At the r²SCAN+rVV10 level, orthorhombic BiNiO2F (Imma) shows a magnetic moment of 0.00 μB per atom.
According to r²SCAN, Hf2TiN4 (Pbam) has a magnetic moment of 0.00 μB per atom.
According to r²SCAN, monoclinic Sc2MoO6 (scandium molybdenum oxide) (P2/c) has a magnetic moment of 0.00 μB per atom.
At the r²SCAN+U level, orthorhombic BaLaYMnO6 (Cmcm) shows a magnetic moment of 0.00 μB per atom.
At the r²SCAN level, LiLa3HfTiO9 (P3c1) shows a magnetic moment of 0.00 μB per atom.
According to r²SCAN+rVV10, orthorhombic AuSbS3 (Pbcm) has a magnetic moment of 0.00 μB per atom.
According to r²SCAN, tetragonal Sr8Co3MnGa4As4O12 (P-42m) (remark: the magnetic order is undecided) has a magnetic moment of 0.06 μB per atom.
At the r²SCAN+U level, triclinic Fe2O(SO4)2·8H2O (P-1) shows a magnetic moment of 0.00 μB per atom.
According to r²SCAN, triclinic SrW2O7 (strontium tungsten oxide) (P1) has a magnetic moment of 0.00 μB per atom.
According to r²SCAN, orthorhombic Sr3Tm2Si5 (strontium thulium silicide) (Immm) (remark: 4f moments left out) has a magnetic moment of 0.00 μB per atom.
At the HSE06 level, rhombohedral Ag6O(SeO3)2 (R-3m) shows a magnetic moment of 0.00 μB per atom.
According to r²SCAN+rVV10, monoclinic AsTeO4Br (P21/m) has a magnetic moment of 0.00 μB per atom.
At the r²SCAN+rVV10 level, NiSn2Te3 (Pc) shows a magnetic moment of 0.00 μB per atom.
At the r²SCAN level, orthorhombic Rh2Sn6Ge (rhodium tin germanide) (Pmmn) shows a magnetic moment of 0.00 μB per atom.
According to r²SCAN, monoclinic ZrGe2N4 (Pm) has a magnetic moment of 0.00 μB per atom.
At the r²SCAN+U level, tetragonal CaCuO2 (calcium copper oxide) (I41/amd) shows a magnetic moment of 0.00 μB per atom.
According to r²SCAN, tetragonal W7Ge3 (tungsten germanide) (P42/m) has a magnetic moment of 0.00 μB per atom.
According to r²SCAN, CaSeO4 (Pbcn) has a magnetic moment of 0.00 μB per atom.
According to r²SCAN, In3C2 (P-1) has a magnetic moment of 0.00 μB per atom.
At the HSE06+D3 level, C4H2O2N4Se9 (C2) shows a magnetic moment of 0.00 μB per atom.
At the r²SCAN level, cubic Cr3Ni3C (chromium nickel carbide) (Fd-3m) shows a magnetic moment of 0.00 μB per atom.
According to r²SCAN, orthorhombic Li6TiSi (lithium titanium silicide) (Pmmn) (remark: the magnetic order is undecided) has a magnetic moment of 0.01 μB per atom.
At the r²SCAN+rVV10 level, monoclinic NaSb (sodium antimonide) (P21/c) shows a magnetic moment of 0.00 μB per atom.
According to r²SCAN+rVV10, orthorhombic Y2Zn2Se5 (yttrium zinc selenide) (Pmn21) has a magnetic moment of 0.00 μB per atom.
According to r²SCAN, orthorhombic Ta2CuB2 (tantalum copper boride) (Pmmn) has a magnetic moment of 0.00 μB per atom.
At the r²SCAN level, tetragonal Cr2GaGe (chromium gallium germanide) (P4/nmm) (remark: the magnetic order is undecided) shows a magnetic moment of 0.79 μB per atom.
According to r²SCAN+rVV10, tetragonal Zn4As2Se (P-4m2) has a magnetic moment of 0.00 μB per atom.
At the r²SCAN level, tetragonal Co-Ga compound CoGa5 (I4/mcm) shows a magnetic moment of 0.00 μB per atom.
At the r²SCAN+rVV10 level, cubic Zn4Sn5Bi6Te (zinc tin bismuth telluride) (F-43m) shows a magnetic moment of 0.00 μB per atom.
At the r²SCAN level, rhombohedral Co12Rh13H7 (cobalt rhodium hydride) (R-3m) shows a magnetic moment of 1.01 μB per atom.
According to r²SCAN+U, orthorhombic InGaV2O6 (indium gallium vanadium oxide) (Pna21) has a magnetic moment of 0.00 μB per atom.
According to r²SCAN, orthorhombic W-Co-Be compound WCoBe (Cmcm) has a magnetic moment of 0.59 μB per atom.